Calculated properties

Task: estimate the r²SCAN+rVV10 result for parallel bilayer CaBr₂ (CdI₂ prototype) in the laterally shifted AbC BcA stacking (stacking notation starts at the bottom, capitals mark anions).
Answer: interlayer distance between facing atomic planes 3.155 Å, interlayer shear mode (SM) frequency for rigid layers 15.6 cm⁻¹ and rigid-layer compressional mode frequency 29.5 cm⁻¹

Q: What does optB88-vdW on rev-vdW-DF2 geometries give for an ordered monolayer of the phosphonic acid C12H24F3O3P (R-PO(OH)2 → RPO3H* + ½ H2, R = 12,12,12-trifluorododecyl) on adsorbate-free NiAl(110) (coverage 2.89 molecules nm⁻², 1 per surface cell) (remark: this kind of calculation missed its lab check; such changes were mostly too negative; noisy by about 0.05 eV)?
A: The work function change upon coating is -1.15 eV.

Task: estimate the r2SCAN result for an O atom (bonded to 2 Ga and 1 Zn; 3.76 Å from the defect) at an O vacancy holding two H (charge 0; as two H on metals; the missing O was bonded to 3 In and 1 Zn; nearest metals In at 2.0 Å, In at 2.1 Å, Zn at 2.5 Å, In at 2.6 Å and Zn at 3.2 Å) in amorphous oxide with a metal composition of In:Ga:Zn = 2:1:3 (remark: not checked against measurements; a learned potential made the glass; with the core hole its sign may differ).
Answer: O 1s binding energy shift in the initial-state approximation, relative to the O mean in the pristine film -0.23 eV and change in the atom's initial-state O 1s binding energy on introducing the defect 0.04 eV

Q: What does DD-PBE0 on HSE06 geometries give for a F–C defect pair (F_{C}–C_{Si}) in 4H-CSi (P6₃mc, No. 186) (4H polytype, charge +2, spin 1/2, on the hexagonal site of Si and the quasi-cubic site of C, about Cs symmetry, nucleus: Si with 4 C at 1.87 to 1.92 Å, 2.69 Å from the atom with the most spin, mean of 2 alike) (remark: the isotropic part lacks core polarization)?
A: The isotropic hyperfine constant a(²⁹Si) is -71.2 MHz and the ²⁹Si anisotropic HFCC A_aniso (A∥ = A_iso + 2A_aniso) is -4.28 MHz.

Q: What does r²SCAN on HSE06 geometries give for an interstitial Zn atom (Znᵢ) in zinc-blende Si₀.₅Ge₀.₅ (F-43m, No. 216) (an ordered alloy, charge +1, spin 1/2, about Td symmetry, nucleus: Ge with 4 Si at 2.40 Å, 4.81 Å from the atom with the most spin, mean of 4 alike)?
A: The net spin within the atom's Voronoi cell is 0.000 electrons.

Task: estimate the HSE06 result for a Ga dangling bond (backed by three N) with Si in place of the Ga near the interface of HfO2 on GaN(0001) (0.7 Å into the GaN from its (0001) gallium-face interface with HfO₂ (interface 1)) (remark: one site in one model; this method missed its lab check).
Answer: one third of the trace of the 29Si hyperfine tensor A, atom with the most spin, charge state +1 -801.8 MHz

Q: What does PBEsol ΔSCF on r²SCAN+rVV10 geometries give for a Cl atom (bonded to Hf of the surface; accepting an H bond from O) of reacted SiMe2Cl2 (split into C2H6ClSi (on Hf and O) and Cl (on Hf)) on hydroxylated monoclinic HfO2(-111), with 2.3 terminal OH and 2.3 bridging OH per nm² (coverage 0.76 per nm²) (remark: its lab check passed, but had no case like this; other products may be lower)?
A: The EB(Cl 2p3/2) (adsorbate-free surface E_vac = 0, calibrated to one experimental line) is 202.98 eV.

Q: What does r²SCAN-D4/SMD//B3LYP-D4 give for H₂O₂ oxidation of the Si–H bond in Si(OSiH₃)₂(SiH₃)-H in water in the presence of NH₃ (cluster model of native oxide on Si) (multi-step oxidation pathway, 3 extra explicit waters, 1 mol L⁻¹ pre-associated etchant) (remark: this method missed its lab check; the change with temperature is unreliable)?
A: The per-bond log10 TST rate (rate in s⁻¹) for 1 M preassociated etchant at T = 80 °C is 6.6.

Q: What does binary-encounter-Bethe (BEB) theory on G0W0 levels//ωB97X-D3(BJ) give for gaseous MoCl4(NH2) (name: amidotetrachloromolybdenum) (remark: not checked against measurements)?
A: The kiz (Maxwellian, Te = 2 eV) is 4.8e-16 m³/s, the kiz (Maxwellian, Te = 3 eV) is 4.3e-15 m³/s, the kiz (Maxwellian, Te = 5 eV) is 3e-14 m³/s and the kiz (Maxwellian, Te = 10 eV) is 1.6e-13 m³/s.

Q: What does RPBE on rescaled r²SCAN geometries give for a pair of substitutional silicon (replacing aluminum) and interstitial oxygen atoms in AlRu (Pm-3m, No. 221) (CsCl prototype, 108-site supercell, pair distance 3.36 Å, no common host neighbour, O coordinated by 2 Al) (remark: not checked against measurements)?
A: The E_bind (> 0 attractive, < 0 repulsive) is -0.059 eV.

Q: What does LAK on r²SCAN geometries give for an In atom (bonded to 6 O; 3.78 Å from the defect) at an O vacancy (charge 0; the missing O was bonded to 2 In and 2 Ga; nearest metals In at 1.8 Å, Ga at 2.1 Å, Ga at 2.1 Å, In at 2.6 Å and Ga at 3.3 Å) in amorphous In-Ga mixed oxide with a molar In-to-Ga ratio of 1:2 (remark: such values missed their lab check, which had only other elements; a learned potential made the glass)?
A: The C_Q(¹¹⁵In) is -257 MHz.

Q: What does PBEsol give for an ordered alloy with Sn on 1 of 16 Ge sites in Ge (Fd-3m) (neutral Ge15Sn cell of symmetry F-43m, in shear on (111) along [11-2], other stresses relaxed) (remark: not checked against measurements; earlier instabilities weren't tested)?
A: The ideal shear strength τ_max (first peak of true stress vs. strain) is 4.24 GPa, the shear strain (engineering) at peak stress is 24.5 % and the Δτ_ideal/τ_ideal(pure host) is -10.4 %.

Task: estimate the G0W0@ωB97X-D3(BJ)//ωB97X-D3(BJ) result for gaseous SO2Cl2 (name: sulfuryl chloride).
Answer: ionization energy of occupied level 1, counted from the highest, degenerate levels grouped 12.5 eV, ionization energy of occupied level 2, counted from the highest, degenerate levels grouped 12.6 eV, ionization energy of occupied level 3, counted from the highest, degenerate levels grouped 12.7 eV, ionization energy of occupied level 4, counted from the highest, degenerate levels grouped 13.4 eV, ionization energy of occupied level 5, counted from the highest, degenerate levels grouped 14.0 eV and ionization energy of occupied level 6, counted from the highest, degenerate levels grouped 14.4 eV

Q: What does r²SCAN+rVV10 give for the reaction Si-O + CH3OH → Si-OCH3 + H-O of one molecule with one Si-O bond in amorphous phase of Si₂N₂O (one bond chosen as representative, 1.61 Å long, coordination 3 O + 1 N at the attacked Si and 2 Si at the leaving O, angle at that O 114°) (remark: a learned potential made the glass; the attacked bond doesn't fully break)?
A: The ZPE of the transition state minus that of the free gas and the empty glass is 0.07 eV and the ΔZPE of reaction (vs. free molecule + bare glass) is 0.13 eV.

Task: estimate the HSE06 on r²SCAN geometries result for an O atom (bonded to 3 Ga; 3.13 Å from the defect) at an O vacancy (charge 0; the missing O was bonded to 1 In, 1 Ga and 1 Zn; nearest metals In at 1.3 Å, Ga at 1.7 Å, Zn at 3.2 Å, In at 3.4 Å and Zn at 3.5 Å) in amorphous oxide with a metal composition of In:Ga:Zn = 1:2:1 (remark: such values missed their lab check; a learned potential made the glass; includes a lasting rearrangement of the glass).
Answer: NQCC C_Q for ¹⁷O 5.65 MHz

Q: What does RPBE give for a single Hf adatom at a close-packed step of fcc Co(100) (remark: the same calculation in r2SCAN+rVV10 missed its lab check on metal adatoms; one such structure, met by chance)?
A: The adsorption energy of the atom from vacuum, after it has incorporated into or reconstructed the surface is -6.330 eV.

Task: estimate the PBEsol ΔSCF on r²SCAN+rVV10 geometries result for a surface O atom (bonded to H and 2 Zn; donating an H bond to O; 0.2 Å above the adsorbate-free surface's top heavy atom) beside the adsorbed product of the step OH* + HCOOH → O2CH* + H2O on (0001)-oriented wurtzite-phase ZnO, surface-hydroxylated to 5.6 bridging OH groups/nm² (θ = 0.92 nm⁻²) (remark: the slab has an unscreened polarization field; the slab's own field lowers the top's lines by roughly 0.2 eV against the substrate's; the product may have lower forms).
Answer: EB(O 1s) (adsorbate-free surface E_vac = 0, calibrated to one experimental line) 534.01 eV and ΔBE(O 1s) vs. the substrate peak 0.48 eV

Q: What does HSE06 give for Al on Si's site next to Au on Si's site in diamond cubic Si (Fd-3m) (charge 0, spin 1, about C3v symmetry, nucleus: Si with 4 Si at 2.36 to 2.37 Å, 5.78 Å from the atom with the most spin, mean of 3 alike) (remark: the ground state is unsure; the isotropic part lacks core polarization)?
A: The ²⁹Si principal hyperfine coupling constant (smallest in magnitude) is -3.89 MHz, the intermediate-magnitude principal value of the ²⁹Si hyperfine tensor is -4.05 MHz and the silicon-29 hyperfine interaction along the principal axis of strongest coupling is -8.49 MHz.

Task: estimate the rev-vdW-DF2//r²SCAN+rVV10 result for the ligand transfer O* + BBr3 → O-BBr2* + Br*, which hands Br to a top Sn atom (originally bonded to 5 O) on (110)-oriented rutile SnO₂ with a bare surface (cell area 1.29 nm²) (remark: not checked against measurements; sensitive to the slab's thickness).
Answer: adsorption energy E_ads prior to reaction, with negative values for exothermic adsorption -0.91 eV and ΔE from the separated reactants to the product -2.89 eV

Task: estimate the TASK on r²SCAN geometries result for titanium-doped β-Ga₂O₃ (C2/m) at a doping level of 6.3×10²⁰ cm⁻³ (1.67% of the gallium sites) (ordered neutral dopants, site CN = 6 (O neighbors), undoped-host lattice (r2SCAN), w/o SOC) (remark: not checked against measurements).
Answer: mean energy of the lowest majority-spin Ti d level in the conduction band above the valence band edge 5.09 eV, onset of the lowest majority-spin Ti d-derived states in the conduction band above the VBM 5.00 eV, maximum energy of the lowest majority-spin Ti d-like conduction-band resonance above E_VBM 5.17 eV, occupancy of the lowest majority-spin Ti d resonance in the conduction band 0.0 % and Ti site-projected fraction of the lowest majority-channel Ti d-like CB state 87 %

Q: What does LAK on r²SCAN geometries give for an O atom (neighbours Ga at 1.86 Å (which has 4 O), Zn at 2.02 Å (4 O), In at 2.24 Å (5 O), In at 2.43 Å (6 O); 2.14 Å from the defect) at an O vacancy (charge +2; the missing O was bonded to 2 In and 1 Ga; nearest metals In at 2.0 Å, Ga at 2.1 Å, In at 2.7 Å, Zn at 3.1 Å and Ga at 3.1 Å) in amorphous In-Ga-Zn oxide (In:Ga:Zn = 4:1:1) (remark: such values missed their lab check; a learned potential made the glass)?
A: The NQCC C_Q for ¹⁷O is -2.09 MHz and the EFG asymmetry parameter η is 0.86.

Task: estimate the optB88-vdW on rev-vdW-DF2 geometries result for an ordered monolayer of the phosphonic acid C2H7O3P (R-PO(OH)2 → RPO3H* + ½ H2, R = ethyl) on clean Rh(111) (coverage 4.6 molecules nm⁻², 2 per surface cell) (remark: not checked against measurements).
Answer: ΔE_rxn per molecule (vs uncoated surface + gas, negative if favourable) -1.72 eV

Task: estimate the RPBE on r²SCAN geometries result for vacancy-mediated migration of Bi in Ni₃Si (Pm-3m, No. 221) (Bi_Ni + V_Ni start, lowest-energy pair with Bi on the Si site, rich limits from the elemental phases or spontaneous vacancy formation, competing phases ignored) (remark: the same calculation in r2SCAN missed its lab check; an upper bound; diffusion in real samples may be far faster).
Answer: Ni-rich activation energy for diffusion via equilibrium vacancies 1.90 eV and Si-rich activation energy for diffusion via equilibrium vacancies 1.33 eV

Q: What does PBEsol at r²SCAN's lattice give for B on Mg's site next to a vacancy of O in MgO (Fm-3m) (charge +1, Cs symmetry, local vibrational mode: the highest of 2, an asymmetric O-B-O stretch) (remark: its lab check passed, but had no case like this)?
A: The harmonic vibrational frequency is 1015 cm⁻¹.